Simulation summary

With Stillinger-Weber (force field), we obtain for Cd2HgS2Se (P3m1) a volume of 25.9 Å³/atom.
With DFT-LDA, we obtain for ordered W0.25Mo0.75S2 (Pmm2) a calculated band-gap energy of 0.85 eV.
Calculations on LuCuBiI (P3m1) with PET-OMat-S+D3(BJ) (machine-learned potential) (remark: without LO-TO splitting) yield a maximum zone-center phonon frequency (no LO-TO splitting) of 165 cm^-1.
With GGA-PBE, we obtain for GaSc3N4 (Cmmm) a ρ_calc of 4.869 g cm⁻³, an average nearest-neighbor distance of 2.203 Å, an a-axis lattice constant of 6.241 Å, a cell parameter along the b axis of 9.043 Å, a c of 3.150 Å and a mean distance between the gallium site and the 6 closest atoms of 2.221 Å.